| formula | symmetry | theory | remark | bulk modulus [GPa] | experimental value |
|---|---|---|---|---|---|
| Cr3Si-type Mo3Pt | - | MACE-MPA-0 (machine-learned potential) | - | 305 | - |
| Sr2PtZn | P21/m | PBEsol | - | 38 | - |
| intermetallic Co2Pd2Ni5 | C2/m, #12 | EAM (force field) | - | 162 | - |
| Li4Si2Se5S | Cm, #8 | PET-OMAD-S (machine-learned potential) | - | 32 | - |
| Hf3ZrFe4 | P4/mmm | MACE-MPA-0 (machine-learned potential) | - | 144 | - |
| intermetallic BaPt2CuAu2 | Cccm, #66 | PBEsol | - | 126 | - |
| ZrSc7Si (zirconium scandium silicide) | Fmm2, #42 | MACE-MPA-0 (machine-learned potential) | - | 65 | - |
| CaZnIn4 | Cmcm | PBEsol | - | 47 | - |
| intermetallic CaPd2Sn | Pmmn, #59 | PBEsol | - | 48 | - |
| NbNi2 | I4/mmm | MACE-MPA-0 (machine-learned potential) | - | 187 | - |
| intermetallic Ru5PtAg4Cu4 | P-1, #2 | SevenNet-l3i5 (machine-learned potential) | - | 149 | - |
| BaSnNb2O8 (barium tin niobium oxide) | C2/m, #12 | MACE-MPA-0 (machine-learned potential) | - | 47 | - |
| Mn3Cr2Fe3Co3Si5 | R3m | MACE-MPA-0 (machine-learned potential) | - | 177 | - |
| BaFe2H6 (barium iron hydride) | P6/mmm, #191 | PET-OMat-S (machine-learned potential) | - | 48 | - |
| intermetallic Mg3CdSc6Ag2 | I4mm, #107 | r2SCAN | - | 64 | - |
| CsAgPbF6 (cesium silver lead fluoride) | P312, #149 | PBEsol | - | 20 | - |
| intermetallic Mg2RhAl3 | R-3m, #166 | PET-OMat-S (machine-learned potential) | - | 96 | - |
| Cd3Sn2PbAs3Sb3 | Cm | PBEsol | - | 44 | - |
| NaCl-type tin monotelluride | - | MACE-MPA-0 (machine-learned potential) | - | 38 | bulk modulus = 45.7 GPa (cubic, single crystal, 80 K, from single-crystal elastic constants) |
| Ba5CaO6 (barium calcium oxide) | C2/m, #12 | rigid-ion Morse (force field) | - | 62 | - |
| HfTi2N (hafnium titanium nitride) | Cmmm, #65 | MACE-MPA-0 (machine-learned potential) | - | 147 | - |
| intermetallic Hf4AgAu3Cu16 | P-43m, #215 | MACE-MPA-0 (machine-learned potential) | - | 146 | - |
| Mg2CrFeAl2O8 | Imm2, #44 | PET-OMat-S (machine-learned potential) | not the ground state | 174 | - |
| BaHfAs2O8 | P-3 | MACE-MPA-0 (machine-learned potential) | - | 36 | - |